Calculated properties

1. Sc4YN5 in C2/m, monoclinic: DFT-PBEsol Voigt–Reuss–Hill shear modulus 152.6 GPa, aggregate Young's modulus Y (VRH) 364.8 GPa
2. half-Heusler TaFeSb in F-43m, (110) surface, 18.9 Å film: WC (remark: doubtful: it includes the strain energy of another functional's geometry) specific surface energy 2.42 J m⁻²
3. Sn3GeO4 in P21, monoclinic, ultrathin sheet, 1L: rev-vdW-DF2 (remark: doubtful) conduction band minimum below the vacuum level 2.97 eV
4. NbVO4 (100) surface in Imm2, orthorhombic, 6.0 Å thick: DFT-PBE E_vac − EF 4.28 eV
5. Co2VZrSi2 in Pmn21, orthorhombic: MACE-MPA-0 (machine-learned potential) formation energy from the elements -0.71 eV/atom
6. Ga2Al3AsSb4 in Cm, monoclinic: DFT-PBEsol average volume per atom 27.7 Å³ per atom
7. CdHg in R-3m, rhombohedral: DFT-PBE average volume per atom 24.9 Å³ per atom
8. L21 AlNi2Nb (110) surface, 4.2 Å thick: DFT (LDA) near-Fermi-level density of states (DOS, window half-width ≈ 0.2 eV) 0.806 states/eV per atom
9. W3MoS4Te4 in P3m1, neutral Mo interstitial, 36-atom cell, from the pure elements: rev-vdW-DF2 formation enthalpy 2.37 eV
10. WSSe in R3m: PBE+D3(BJ) average volume per atom 18.6 Å³ per atom
11. NbCrSe4 in Pmn21, orthorhombic, ultrathin sheet, 1L: WC E_vac − EF 5.16 eV
12. Al2CO (11-20) surface in P-6m2, hexagonal, 5.2 Å thick: DFT-PBE computed min. direct gap 2.432 eV
13. Cs3BrI2 (100) surface in Cmmm, orthorhombic, 12.6 Å thick: PW91 IP 4.78 eV
14. PdPtSe2S2 (001) surface in P21/c, monoclinic, 11.2 Å thick: DFT-PBE IP 5.03 eV
15. TaZr2HfO8 in I-42m, tetragonal: MACE-MPA-0 (machine-learned potential) elastic stiffness coefficient c11 374.9 GPa, elastic stiffness coefficient c12 126.1 GPa, elastic stiffness coefficient c13 92.99 GPa, elastic stiffness coefficient c33 346.6 GPa, elastic stiffness coefficient c44 -42.54 GPa, highest Γ-point phonon frequency of the simulation cell 707.4 cm⁻¹
16. Zr3CN2 in I4/mmm: DFT-PBE elastic stiffness coefficient c33 487.4 GPa, elastic stiffness coefficient c44 147.0 GPa